cubic potassium hexafluorosilicate (Fm-3m, no. 225), neutral hydrogen interstitial, 36-atom cell by DFT-LDA → total spin moment m_s of the cell 1 Bohr magnetons, maximum spin magnetic moment on a single atom 0.737 Bohr magnetons
Ga3AlP3As (R3m, no. 160), neutral vacancy on the aluminum sublattice, 32-atom cell by revPBE (remark: doubtful: the moment doesn't fit the electron count, so bands are partly filled on this k-mesh) → total spin moment m_s of the cell 1.312 Bohr magnetons, maximum spin magnetic moment on a single atom 0.143 Bohr magnetons
Li3NbS4 (P-43m, no. 215), chlorine substituting for sulfur, 1 in 16 by DFT (r2SCAN) → total spin moment m_s of the cell 0.999 Bohr magnetons, maximum spin magnetic moment on a single atom 0.651 Bohr magnetons
LiO (P-62m), Cl substituting for O (site 2 of 2), 1 in 18 by DFT (PBE) → total spin moment m_s of the cell 0.999 Bohr magnetons, maximum spin magnetic moment on a single atom 0.058 Bohr magnetons
Mo2S2SeTe (P3m1, no. 156), bismuth substituting for selenium, 1 in 4 by HSEsol (remark: doubtful) → total spin moment m_s of the cell 0.000 Bohr magnetons, maximum spin magnetic moment on a single atom 0.000 Bohr magnetons
Mo4STe7 (P3m1, no. 156), neutral tellurium self-interstitial, 36-atom cell by optB88-vdW → total spin moment m_s of the cell 0.012 Bohr magnetons, maximum spin magnetic moment on a single atom 0.005 Bohr magnetons
β-Li3PO4 (Pmn21), Si substituting for P, 1 in 4 by DFT (r2SCAN) → total spin moment m_s of the cell 1 Bohr magnetons, maximum spin magnetic moment on a single atom 0.216 Bohr magnetons
WZ aluminum arsenide, germanium substituting for aluminum, 5.56% Ge by DFT (PBE) (remark: doubtful) → total spin moment m_s of the cell 0.001 Bohr magnetons, maximum spin magnetic moment on a single atom 0.000 Bohr magnetons
Cs2SrV4O12 (P4/mmm), F substituting for O (2-fold site), 4.17% F by DFT (PBE) → total spin moment m_s of the cell 1 Bohr magnetons, maximum spin magnetic moment on a single atom 0.256 Bohr magnetons
chalcopyrite MgSnAs2 (I-42d), Sb substituting for Mg, 1 in 8 by PBEsol+D3(BJ) (remark: doubtful) → total spin moment m_s of the cell 0.240 Bohr magnetons, maximum spin magnetic moment on a single atom 0.022 Bohr magnetons
Ga7AlN8 (Cm), Si substituting for N (site 2 of 6), 1 in 24 by DFT (r2SCAN) → total spin moment m_s of the cell 1 Bohr magnetons, maximum spin magnetic moment on a single atom 0.169 Bohr magnetons
MgZn4O5 (R3m, no. 160), neutral vacancy on the zinc sublattice (site 1 of 4), 30-atom cell by DFT (PBE) → total spin moment m_s of the cell 1.901 Bohr magnetons, maximum spin magnetic moment on a single atom 0.322 Bohr magnetons
calcite calcium carbonate, nitrogen substituting for oxygen, 1 in 24 by AM05 → total spin moment m_s of the cell 1 Bohr magnetons, maximum spin magnetic moment on a single atom 0.761 Bohr magnetons
rhombohedral BiFeO3 (R3c), neutral O vacancy, 40-atom cell by DFT (PBEsol) → total spin moment m_s of the cell 0.000 Bohr magnetons, maximum spin magnetic moment on a single atom 3.388 Bohr magnetons
InGaS2 (P-3m1, no. 164), arsenic substituting for sulfur (next to 3 Ga), 25% As by HSEsol (remark: doubtful) → total spin moment m_s of the cell 0.280 Bohr magnetons, maximum spin magnetic moment on a single atom 0.090 Bohr magnetons
ZrTiN2 (R-3m, no. 166), vanadium substituting for titanium, 25% V by DFT-LDA (remark: doubtful) → total spin moment m_s of the cell 0.000 Bohr magnetons
rock-salt strontium telluride (Fm-3m, no. 225), iodine substituting for tellurium, 1 in 16 by DFT-LDA (remark: doubtful) → total spin moment m_s of the cell 0.000 Bohr magnetons, maximum spin magnetic moment on a single atom 0.000 Bohr magnetons
Zr3GeO8 (I-42m, no. 121), scandium substituting for zirconium (4-fold site), 1 in 6 by WC → total spin moment m_s of the cell 0.989 Bohr magnetons, maximum spin magnetic moment on a single atom 0.111 Bohr magnetons
Cd6SSe4Te (P3m1, no. 156), neutral vacancy on the cadmium sublattice (site 6 of 6), 36-atom cell by DFT (PBE) (remark: doubtful: the moment doesn't fit the electron count, so bands are partly filled on this k-mesh) → total spin moment m_s of the cell 1.111 Bohr magnetons, maximum spin magnetic moment on a single atom 0.162 Bohr magnetons
SrSnF4 (R-3m, no. 166), oxygen substituting for fluorine (next to 3 Sn and 1 Sr), 1 in 16 by DFT (PBEsol) → total spin moment m_s of the cell 1 Bohr magnetons, maximum spin magnetic moment on a single atom 0.223 Bohr magnetons
InGaAl2O6 (R3, no. 146), neutral vacancy on the aluminum sublattice (site 1 of 2), 40-atom cell by LAK → total spin moment m_s of the cell 3 Bohr magnetons, maximum spin magnetic moment on a single atom 0.469 Bohr magnetons
GeSi2N4 (Pm), Sb substituting for Si (site 3 of 4), 12.5% Sb by DFT (PBE) (remark: doubtful) → total spin moment m_s of the cell 0.500 Bohr magnetons, maximum spin magnetic moment on a single atom 0.077 Bohr magnetons
MgCdZnO3 (P3m1, no. 156), neutral vacancy on the magnesium sublattice, 24-atom cell by DFT (PBE) → total spin moment m_s of the cell 2 Bohr magnetons, maximum spin magnetic moment on a single atom 0.393 Bohr magnetons
Al4PAs2Sb (Pmm2), Se substituting for P, 1 in 4 by DFT (PBE) (remark: doubtful) → total spin moment m_s of the cell 0.328 Bohr magnetons, maximum spin magnetic moment on a single atom 0.048 Bohr magnetons